Calculations on the band of the umbrella of CH3 bonded to Al (one mode per cell) at the reacting site after the step O-H* + O-AlMe2* → (O)2AlMe* + CH4 (earlier: AlMe3 monomer binds at O-H and loses Me as CH4) on amorphous InGaZnO4 with a surface OH density of 6.9 nm⁻² (cell area 1.2 nm²) with PBEsol (remark: not checked against measurements; one small patch, and a learned potential made the glass; another conformer than in r2SCAN+rVV10; the product may have lower forms) yield an infrared intensity (per cell, field normal to the surface) of 0.5 km/mol.